CoRh$_{3}$Ir$_{2}$P$_{3}$ in Imm2
functional: PBEsol
atomic volume: 13.5 Å³ per atom